Calculations on the (100) surface of Sr7Ca3 (space group P-1) (11.1 Å film) with optB88-vdW (remark: doubtful: it includes the strain energy of another functional's geometry) yield a specific surface energy of 0.49 J/m^2. Calculations on a Hg2 S3 Zn1(100) slab (space group Cmc2_1, orthorhombic) (6.0 Å film) with Stillinger-Weber (force field) yield a specific surface energy of 0.69 J/m^2. Calculations on a La5 Pt1 Zn4(110) slab (space group P4/mmm, tetragonal) (10.4 Å film) with DFT-PBEsol (remark: doubtful: the cells may differ in a second way, such as a distortion that only some of them made, so their differences needn't come from the stated change) yield a specific surface energy of 0.87 J/m^2. Calculations on an Al1 Pd5 Zn2(100) slab (space group I4/mmm, tetragonal) (6.0 Å film) with DFT-HSE06 (remark: doubtful: it includes the strain energy of another functional's geometry) yield a specific surface energy of 1.40 J/m^2.